crystal & method & remark & log10 of the site-normalized backward rate constant in s⁻¹ at unit coverages, 300 °C \\
\hline
reaction CH3NCH* → CH3N* + CH* on Al/Cu-terminated θ-CuAl2(101) & harmonic transition-state theory on optB88-vdW//rev-vdW-DF2 & the same calculation in rev-vdW-DF2 missed its lab check on barriers; a lower path, on which other bonds change too, may exist; a lower minimum than the products' lies just after the saddle & -3.4 \\